Calculated properties

titanium(II) chloride (Fm-3m, no. 225) by GGA-PBE => maximum spin magnetic moment on a single atom 1.636 μB